Computed values

Q: What does r2SCAN+rVV10 give for single Ti adatom on a free-standing pristine GaSe monolayer (remark: not checked against measurements; a trap on the path costs more to leave; the highest hop lies on one face, not in the crossing)?
A: The barrier to pass through the sheet from where it lands is 0.02 eV.

Task: estimate the LDA on r2SCAN+rVV10 geometries result for a slab model of the orthorhombic Pca21 ZrO2 (011) surface (free-standing, 7 cation layers) (polar axis along c, clean surfaces) (remark: not checked against measurements; it may have no barrier to the lower form; only metastable).
Answer: vacuum level at the polarization's positive face minus that at its negative face -1.49 eV

Q: What does HSE06 on r2SCAN+rVV10 geometries give for layered hexagonal AlN (layers constrained to be planar) with 33.3% of all cations replaced by Sc, exclusively in alternate basal planes (Al32Sc16N48 supercell, zero stress) (remark: not checked against measurements)?
A: The energy relative to the wurtzite phase is 96.0 meV per formula unit.

Q: What does r2SCAN give for an O atom (bonded to 1 In and 2 Zn; 3.63 Å from the defect) at an O vacancy (charge 0; the missing O was bonded to 2 Ga and 1 Zn; nearest metals Ga at 1.7 Å, Ga at 1.8 Å, Zn at 1.9 Å, Zn at 2.9 Å and Zn at 3.6 Å) in InGaZnO4 (amorphous, low density, 5.24 g/cm³) (remark: such values missed their lab check; a learned potential made the glass)?
A: The quadrupole coupling C_Q of ¹⁷O is 4.00 MHz and the field-gradient asymmetry η is 0.67.

Q: What does DD-PBE0 on HSE06 geometries give for a Mg substitutional on Sn in cassiterite (SnO2) (charge +1, spin 3/2, about Cs symmetry, nucleus: Sn with 6 O at 2.02 to 2.20 Å, 2.2 Å from the atom with the most spin, mean of 2 alike) (remark: a lower, rearranged state exists; the ground state is unsure)?
A: The net spin on the atom (in its Voronoi cell) is -0.007 electrons.

Q: What does PBEsol on r2SCAN geometries give for shear displacement of 1/3[1-100] across the (0001) slip plane in hexagonal BeO in #186 (glide set, 3% tensile strain normal to the slip plane, including the work done against the constant normal stress) (remark: not checked against measurements)?
A: The unstable stacking fault energy (relaxed only along the normal) is 1577 mJ/m² and the fault energy after the whole slip (relaxed only along the normal) is 58.3 mJ/m².

Q: What does r2SCAN+rVV10 give for the polar Pca2₁ phase of Hf0.5Zr0.5O2 with 6.25 cat.% Al and 6.25 cat.% Ta (no applied stress, one SQS realization with cell contents Hf14Zr14Al2Ta2O64) (remark: not checked against measurements)?
A: The lattice constant a is 5.252 Å, the lattice constant b is 4.998 Å and the lattice constant c is 5.038 Å.

Task: estimate the optB88-vdW//r2SCAN+rVV10 result for a full inhibitor layer of pyrrole (bound by pyrrole → C4H4N* + ½ H2) on bare Cu(111) (1.48 nm² cell, 4.0 molecules per nm²) (remark: r2SCAN+rVV10 missed its lab check on layers' densities and losses; the full layer is unfavourable at 200 °C and 100 Pa).
Answer: mean reaction energy per molecule -0.16 eV and reaction energy of putting back the most weakly held molecule -0.10 eV

Task: estimate the r2SCAN+rVV10 result for the etch step (*Ge)2(*SiF)SiF + HF(g) → (*Ge)(*SiF)SiF2 + *GeH (HF breaking the Si-Ge back bond; Ge in place of two of the site's Si neighbours) on fluorine-passivated Si(100)-2×1 surface with one fluorine atom on each dimer atom (simulation cell of 1.18 nm²).
Answer: Si-F distance at the transition state (a bond that the reaction forms) 1.88 Å, Ge-H distance at the transition state (a bond that the reaction forms) 1.99 Å, F-H distance at the transition state (a bond that the reaction breaks) 1.05 Å, Si-Ge distance at the transition state (a bond that the reaction breaks) 2.82 Å and lower bound on the transition state's imaginary frequency 358 cm-1

Task: estimate the ωB97X-D3(BJ) result for the reactant complex of the gas-phase ligand exchange PtCl2(CO)2 + BH3 → PtHCl(CO)2 + BH2Cl (singlet).
Answer: entropy at 298 K and 1 bar relative to the separated reactants -134.4 J/(mol K) and total Hirshfeld charge on the first reactant's atoms 0.36 e

Q: What does HSE06 on r2SCAN geometries give for a Ga atom (bonded to 4 O and 1 H; to 5 O without the defect; 1.82 Å from the defect) at an O vacancy holding one H (charge +1; as H on metal; the missing O was bonded to 4 Ga; nearest metals Ga at 1.8 Å, Ga at 2.0 Å, Ga at 2.2 Å, Ga at 2.2 Å and Ga at 3.3 Å) in amorphous In-Ga oxide (In:Ga = 1:2) (remark: such values missed their lab check; a learned potential made the glass)?
A: The quadrupole coupling C_Q of ⁷¹Ga is -15.5 MHz.

Q: What does transition-state theory on rev-vdW-DF2//r2SCAN+rVV10 give for the reaction [C4H9O3P]H* + Hf(NMe2)4 → [C4H9O3P]Hf(NMe2)3* + HNMe2 (Hf(NMe2)4 = tetrakis(dimethylamido)hafnium) at a full inhibitor layer of butylphosphonic acid (bound by BuPO3H2 + OH* → PC4H10O3* + H2O; 5.4 per nm²), less one molecule per cell, on amorphous Al2O3 with 7.2 OH per nm² (1.11 nm² cell, gas at 10 Pa) (remark: not checked against measurements; an upper limit; one patch of a glass that a learned potential made; the reference layer relaxed to a lower form; the slab has a lower form; with estimated vibrations)?
A: The log10 of the reaction probability per collision (250 °C) is 0.0.